First-principles data

Compound & System & Method & Remark & Result \\
\hline
amorphous mixed oxide of indium, gallium and zinc in the atomic proportions 5:1:6 & O atom (neighbours Zn at 1.89 Å (which has 4 O), Zn at 1.91 Å (4 O), Zn at 2.07 Å (3 O), In at 2.21 Å (7 O); 2.88 Å from the defect) at an O vacancy (charge 0; the missing O was bonded to 1 In and 3 Zn; nearest metals In at 1.5 Å, Zn at 1.5 Å, Zn at 2.4 Å, Zn at 2.9 Å and In at 3.5 Å), 1 eV line broadening, absolute energy scale set by the measured peak of ZnO & r²SCAN with a full core hole & not checked against measurements; a learned potential made the glass; it may ionize in a larger cell & O K-edge absorption cross section at the 1st of 4 peaks 1.11 Mb; absolute height of the 2nd of 4 peaks in the oxygen K-edge absorption spectrum 0.71 Mb; σ_abs at the 3rd of 4 O K-edge peaks 0.45 Mb; absolute height of the 4th of 4 oxygen K-edge XAS peaks 0.43 Mb \\
β-Si3N4(0001) with 6.0 OH and 6.0 NH per nm² & etch step (*N)2SiF2 + HF(g) + NH3(g) → (*N)SiF3 + *NH + NH3(g) (HF breaking the Si-N back bond, with NH3 as the proton's relay; once the site has reacted with 1 HF; the site also has a dative bond to *NH2), 1.50 nm² cell & transition-state theory on HSE06-D3(BJ)//r²SCAN+rVV10 & r2SCAN+rVV10 missed its lab check on barriers; a higher saddle may lie on the way; a lower adsorbed state, with the proton already passed, may exist; a lower path may exist; a proton is already shared or passed in the adsorbed state; the saddle covers only a later part of the step; the surface is metastable, as it has a lower form & log base 10 of the per-second reaction rate constant of the adsorbed species at 25 °C -17.0; log base 10 of the per-second reaction rate constant of the adsorbed species at 250 °C -4.3; log base 10 of the per-second reaction rate constant of the adsorbed species at 600 °C 2.5 \\